## In-Ga-Zn oxide (amorphous, 2:1:2 metal atomic ratio), Ga atom (bonded to 5 O; 2.96 Å from the defect) at an O vacancy holding one H (charge -1; as H on metal; the missing O was bonded to 2 In and 2 Zn; nearest metals Zn at 2.0 Å, In at 2.1 Å, In at 2.3 Å, Zn at 2.4 Å and Ga at 2.7 Å)
HSE06 on r2SCAN geometries results
remark: such values missed their lab check; a learned potential made the glass; it may ionize in a larger cell; metals trap two of the electrons, and in HSE06 such forms are almost never as stable as charge +1
nuclear quadrupole coupling constant C_Q of ⁷¹Ga: 12.2 MHz

## fluorine-functionalized amorphous SiO₂ at a coverage of 4.1 F/nm², reaction MoCl5 → MoCl4* + Cl*, 1.45 nm² cell, gas at 10 Pa
transition-state theory on r2SCAN+rVV10 results
remark: this method missed its lab check on sticking probabilities; one patch of a glass that a learned potential made; the slab has a lower form; with estimated vibrations
log10 of the prefactor of the reaction from the adsorbed state in s⁻¹ at 250 °C: 12.0
log10(k/s⁻¹) from the adsorbed state at 250 °C: -13.8